Simulation summary

## SnAg2Te3 (Fdd2)
PBEsol+D3(BJ) results
remark: doubtful: it includes the strain energy of another functional's geometry
formation energy per atom: 0.10 eV per atom

## Al14CdCaSr4 (I-42m)
HSE06 results
remark: doubtful: it includes the strain energy of another functional's geometry
formation energy per atom: -0.21 eV per atom

## Sc4CoRh5Sn4 (Pm)
r2SCAN results
formation energy per atom: -0.87 eV per atom

## Ag2ZnSiO4 (I-4)
MS0 results
remark: doubtful: it includes the strain energy of another functional's geometry
formation energy per atom: -1.47 eV per atom

## Ir7CoFe4 (Cmmm)
PET-OMat-S (machine-learned potential) results
remark: not the ground state
formation energy per atom: -0.02 eV per atom

## Ni2Co4Fe (R3m)
PBEsol results
formation energy per atom: 0.03 eV per atom

## Al2GaPSb2 (Cm)
PET-OMAD-S+D3(BJ) (machine-learned potential) results
formation energy per atom: -0.16 eV per atom

## Rb2KAt3 (P-3m1)
r2SCAN results
formation energy per atom: -1.75 eV per atom

## BaGa2Al4 (Cmmm)
LDA results
formation energy per atom: -0.25 eV per atom

## Au3AgY6La2 (I4mm)
SOGGA results
formation energy per atom: -0.46 eV per atom

## RuSrSb2 (P4/nmm)
r2SCAN+D3(BJ)-ATM results
formation energy per atom: -0.64 eV per atom

## ordered In0.25Ga0.75P0.75Sb0.25 (P3m1)
r2SCAN results
formation energy per atom: -0.34 eV per atom